Formula  Symmetry  Method  SOC-included electronic gap at the HSE06 level [eV]  E_inv (HSE06, negative for inverted bands) [eV]
RbCuZrTe3  Cmcm  HSE06 with spin-orbit coupling  0.00  -0.02
ordered InSb0.75As0.25  P-43m  HSE06 with spin-orbit coupling  0.00  -0.03
IrSn3S  C2/c  HSE06 with spin-orbit coupling  0.53  0.59
InHgAsSe  R3m  HSE06 with spin-orbit coupling  0.09  0.09